DFT results

According to DFT-HSE06, CuHg2AlTe4 (space group I-4) has an enthalpy of formation of -0.4 eV atom⁻¹.